Task: estimate the ωB97M-V/SMD//B3LYP-D4 result for the wet-etch step in which aqueous F⁻ breaks the Ta-O bond of the Ta₂O₅ cluster model TaO(OH)₂-OTaO(OH)₂ (2 further explicit waters, etchant at 1 mol/L, a path on which the metal first binds the new group) (remark: this method missed its lab check; includes the metal's uptake of water; the metal may hold too few waters; forms with a further bridge, which can be much lower, were left out).
Answer: Gibbs free energy of the reactant complex relative to the separated reactants at 25 °C -52.5 kJ/mol, free energy of the Ta–F bond-forming transition state TS1 relative to the isolated reactants at 25 °C -41.2 kJ/mol, ΔG of the intermediate vs. separated reactants (bond intact, new ligand other than H2O on the metal, 25 °C) -96.1 kJ/mol and free energy of the product complex with respect to the isolated reactants at 25 °C -52.8 kJ/mol

Q: What does LC-ωPBE-D3(BJ)/SMD//B3LYP-D4 give for the aqueous reaction of water with the ZnSe model cluster Zn(OH)(H₂O)₂-SeH that breaks the Zn–Se bond (3 further explicit waters, in pure water, hydrolysis) (remark: this method missed its lab check; includes the metal's uptake of water; the metal may hold too few waters)?
A: The Gibbs free energy of the reactant complex relative to the separated reactants at 25 °C is -8.7 kJ/mol, the ΔG_TS relative to the free reactants for Zn–Se bond scission at 25 °C is 44.7 kJ/mol and the free energy of the product complex with respect to the isolated reactants at 25 °C is 44.3 kJ/mol.

Task: estimate the r2SCAN-D4/SMD//B3LYP-D4 result for the aqueous cleavage of the Si-Si bond of SiH2(SiH3)-SiH3 (a cluster model of silicon) by water (4 further explicit waters, in pure water, direct path with no adduct) (remark: this method missed its lab check).
Answer: Gibbs free energy of the reactant complex relative to the separated reactants at 25 °C 25.8 kJ/mol, Gibbs free energy of the transition state (Si–O formation, Si–Si cleavage and 4 H transfers) relative to the separated reactants at 25 °C 119.2 kJ/mol and free energy of the product complex with respect to the isolated reactants at 25 °C -35.1 kJ/mol

Q: What does PBE0-D3(BJ)/SMD//B3LYP-D4 give for the aqueous cleavage of the Si-O bond of Si(C6H5)(OH)2-OSiH3 (a cluster model of a low-k film or a silane's monolayer) by H3PO4 (3 further explicit waters, etchant at 1 mol/L, associative path) (remark: this method missed its lab check)?
A: The Gibbs free energy of the reactant complex relative to the separated reactants at 25 °C is 9.3 kJ/mol, the Gibbs free energy of the first intermediate (adduct) relative to the separated reactants at 25 °C is 50.9 kJ/mol, the G(TS2) − G(separated reactants) for H transfer at 25 °C is 62.2 kJ/mol, the Gibbs free energy of the second intermediate (adduct) relative to the separated reactants at 25 °C is 59.6 kJ/mol, the Gibbs energy ΔG of the Si–O bond-breaking transition state TS3 at 25 °C referenced to infinitely separated reactants is 67.0 kJ/mol and the free energy of the product complex with respect to the isolated reactants at 25 °C is 13.4 kJ/mol.

Q: What does LC-ωPBE-D3(BJ)/SMD//B3LYP-D4 give for the reaction of HF with SiF₃–OSi(OH)₃ (model compound for SiO₂) that cleaves the Si–O linkage in aqueous solution (no further explicit waters, etchant at 1 mol/L, associative path) (remark: this method missed its lab check)?
A: The Gibbs free energy of the reactant complex relative to the separated reactants at 25 °C is 10.1 kJ/mol, the ΔG‡(TS1) vs. separated reactants (Si–F formation + H transfer, 25 °C) is 101.6 kJ/mol, the Gibbs free energy change for forming the intermediate adduct from the separated reactants at 25 °C is 19.2 kJ/mol and the free energy of the product complex with respect to the isolated reactants at 25 °C is 23.4 kJ/mol.

Task: estimate the PBE0-D3(BJ)/SMD//B3LYP-D4 result for the aqueous cleavage of the Si-O bond of Si(CF3)(OH)2-OSiH3 (a cluster model of a low-k film or a silane's monolayer) by OH⁻ (3 further explicit waters, etchant at 1 mol/L, associative path) (remark: this method missed its lab check).
Answer: Gibbs free energy of the reactant complex relative to the separated reactants at 25 °C -34.7 kJ/mol, relative Gibbs free energy of TS1 (Si-O bond forming and 2 H transfers, 25 °C, separated reactants set to zero) 17.7 kJ/mol, Gibbs free energy change for forming the intermediate adduct from the separated reactants at 25 °C -37.1 kJ/mol, Gibbs free energy of TS2 (Si–O bond cleavage) relative to the separated reactants at 25 °C 4.2 kJ/mol and free energy of the product complex with respect to the isolated reactants at 25 °C -28.7 kJ/mol

Task: estimate the DLPNO-CCSD(T)/CBS//B3LYP-D4 plus ωB97M-V/SMD solvation result for the B(NH₂)₂–NHB(NH₂)₂ cluster model of boron nitride with its B–N bond cleaved by F⁻ in aqueous solution (3 further explicit waters, etchant at 1 mol/L, associative path) (remark: this method missed its lab check).
Answer: Gibbs free energy of the reactant complex relative to the separated reactants at 25 °C 37.6 kJ/mol, free energy of the B–F bond-forming transition state TS1 relative to the isolated reactants at 25 °C 106.8 kJ/mol, Gibbs free energy of the first intermediate (adduct) relative to the separated reactants at 25 °C 83.7 kJ/mol, G(TS2) − G(separated reactants) for H transfer at 25 °C 107.3 kJ/mol, Gibbs free energy of the second intermediate (adduct) relative to the separated reactants at 25 °C 105.2 kJ/mol and Gibbs energy ΔG of the B–N bond-breaking transition state TS3 at 25 °C referenced to infinitely separated reactants 125.5 kJ/mol

Task: estimate the r2SCAN-D4/SMD//B3LYP-D4 result for the aqueous cleavage of the Si-N bond of Si(NH2)F2-N(SiH3)2 (a cluster model of silicon nitride) by HF2⁻ with NH4⁺ (3 further explicit waters, etchant at 1 mol/L, its parts already together, associative path) (remark: this method missed its lab check).
Answer: Gibbs free energy of the reactant complex relative to the separated reactants at 25 °C 28.0 kJ/mol, Gibbs free energy of the first intermediate (adduct) relative to the separated reactants at 25 °C -6.3 kJ/mol, G(TS2) − G(separated reactants) for H transfer at 25 °C -12.1 kJ/mol, Gibbs free energy of the second intermediate (adduct) relative to the separated reactants at 25 °C -32.9 kJ/mol, ΔG‡ for Si-F bond formation via TS3 measured from the separated reactants at 25 °C -21.3 kJ/mol and Gibbs free energy of the third intermediate (adduct) relative to the separated reactants at 25 °C -77.4 kJ/mol

Task: estimate the ωB97M-V/SMD//B3LYP-D4 result for the aqueous cleavage of the In-N bond of In(OH)2(H2O)-NHIn(OH)2(H2O) (a cluster model of InN) by acid hydrolysis with H3O⁺ (3 further explicit waters, etchant at 1 mol/L, hydrolysis) (remark: this method missed its lab check; includes the metal's uptake of water; the metal may hold too few waters; forms with a further bridge, which can be much lower, were left out).
Answer: Gibbs free energy of the reactant complex relative to the separated reactants at 25 °C -86.0 kJ/mol, free-energy level of the transition state relative to the separated reactants, In-N bond scission with H transfer, 25 °C -7.7 kJ/mol and free energy of the product complex with respect to the isolated reactants at 25 °C -98.5 kJ/mol

Task: estimate the ωB97M-V/SMD//B3LYP-D4 result for aqueous Si-C bond scission in Si(OSiH₃)₂(OH)-CH₃ (low-k OSG cluster model) by 2 HF (3 further explicit waters, etchant at 1 mol/L, its parts already together, associative path) (remark: this method missed its lab check).
Answer: Gibbs free energy of the reactant complex relative to the separated reactants at 25 °C 32.8 kJ/mol, ΔG‡(TS1) vs. separated reactants (Si–F formation + H transfer, 25 °C) 74.4 kJ/mol, Gibbs free energy change for forming the intermediate adduct from the separated reactants at 25 °C 59.7 kJ/mol, Gibbs free energy change from the separate reactants to transition state 2 (Si–C bond rupture with 2 H transfers) at 25 °C 175.2 kJ/mol and free energy of the product complex with respect to the isolated reactants at 25 °C -78.1 kJ/mol

Task: estimate the DLPNO-CCSD(T)/CBS//B3LYP-D4 plus ωB97M-V/SMD solvation result for the aqueous oxidation of the Si-H bond of Si(CH3)3-H (a cluster model of hydrogen-rich SiC or SiCO) by H2O2 (3 further explicit waters, etchant at 1 mol/L, one-step oxidation) (remark: this method missed its lab check).
Answer: Gibbs free energy of the reactant complex relative to the separated reactants at 25 °C 29.7 kJ/mol, free energy barrier from the separated reactants at 25 °C for forming Si–O and H–O bonds and breaking Si–H and O–O bonds with transfer of 4 H 140.9 kJ/mol and free energy of the product complex with respect to the isolated reactants at 25 °C -426.0 kJ/mol

Q: What does LC-ωPBE-D3(BJ)/SMD//B3LYP-D4 give for OH⁻-induced Ge–Ge cleavage of Ge(GeH₃)(OH)₂-GeH₃ in water (cluster model for Ge) (6 further explicit waters, etchant at 1 mol/L, associative path) (remark: this method missed its lab check)?
A: The Gibbs free energy of the reactant complex relative to the separated reactants at 25 °C is 3.7 kJ/mol, the ΔG‡(TS1) vs. separated reactants (Ge–O formation + H transfer, 25 °C) is 31.8 kJ/mol, the Gibbs free energy of the first intermediate (adduct) relative to the separated reactants at 25 °C is 15.3 kJ/mol, the ΔG‡ of TS2 (Ge–Ge scission, 25 °C) measured from the separated reactants is 72.9 kJ/mol, the G(INT2) − G(separated reactants) at 25 °C (bond broken, new group on the center) is 61.9 kJ/mol and the relative Gibbs energy of the third transition state (hydrogen transfer, 25 °C, separated reactants = 0) is 74.3 kJ/mol.

Q: What does ωB97M-V/C-PCM//B3LYP-D4 give for the attack of aqueous F⁻, accompanied by NH₄⁺, on SiGe (modeled by the SiH₂(OH)-GeH₃ cluster) with rupture of the Si–Ge bond (3 further explicit waters, etchant at 1 mol/L, its parts already together, associative path) (remark: this method missed its lab check)?
A: The Gibbs free energy of the reactant complex relative to the separated reactants at 25 °C is 19.1 kJ/mol, the free energy of the Si–F bond-forming transition state TS1 relative to the isolated reactants at 25 °C is 39.7 kJ/mol, the Gibbs free energy of the first intermediate (adduct) relative to the separated reactants at 25 °C is 28.3 kJ/mol, the Gibbs free energy of TS2 (Si–Ge bond cleavage) relative to the separated reactants at 25 °C is 32.1 kJ/mol, the G(INT2) − G(separated reactants) at 25 °C (bond broken, new group on the center) is 19.2 kJ/mol and the relative Gibbs energy of the third transition state (hydrogen transfer, 25 °C, separated reactants = 0) is 18.9 kJ/mol.

Task: estimate the ωB97M-V/C-PCM//B3LYP-D4 result for Si–Si bond cleavage in the silicon cluster model Si(SiH₃)₂(OH)-SiH₃ by two HF molecules in aqueous solution (3 further explicit waters, etchant at 1 mol/L, its parts already together, associative path) (remark: this method missed its lab check).
Answer: Gibbs free energy of the reactant complex relative to the separated reactants at 25 °C 35.2 kJ/mol

Q: What does PBE0-D3(BJ)/SMD//B3LYP-D4 give for aqueous-phase Si–N bond scission by F⁻/NH₄⁺ in the SiN_x model cluster Si(NH₂)(OH)₂-NHSiH₃ (3 further explicit waters, etchant at 1 mol/L, its parts already together, associative path) (remark: this method missed its lab check)?
A: The Gibbs free energy of the reactant complex relative to the separated reactants at 25 °C is 13.9 kJ/mol, the free energy of the Si–F bond-forming transition state TS1 relative to the isolated reactants at 25 °C is 43.4 kJ/mol, the Gibbs free energy of the first intermediate (adduct) relative to the separated reactants at 25 °C is 28.3 kJ/mol, the G(TS2) − G(separated reactants) for H transfer at 25 °C is 38.9 kJ/mol, the Gibbs free energy of the second intermediate (adduct) relative to the separated reactants at 25 °C is 20.2 kJ/mol and the G_rel of the 3rd TS (Si–N bond scission with H transfer, T = 25 °C, zero at isolated reactants) is 27.9 kJ/mol.

Q: What does ωB97M-V/SMD//B3LYP-D4 give for cleavage of the Si–O bond in Si(CH₃)(OH)₂-OSiH₃, a molecular model of low-k organosilicate glass, by the HF₂⁻ ion in water (no further explicit waters, etchant at 1 mol/L, associative path) (remark: this method missed its lab check; with so few waters the separated reactants lie too high, so the etchant seems too reactive)?
A: The Gibbs free energy of the reactant complex relative to the separated reactants at 25 °C is -5.6 kJ/mol, the free energy of the Si–F bond-forming transition state TS1 relative to the isolated reactants at 25 °C is 37.2 kJ/mol, the Gibbs free energy change for forming the intermediate adduct from the separated reactants at 25 °C is 27.2 kJ/mol, the Gibbs free energy of TS2 (Si–O bond cleavage) relative to the separated reactants at 25 °C is 37.1 kJ/mol and the free energy of the product complex with respect to the isolated reactants at 25 °C is -0.4 kJ/mol.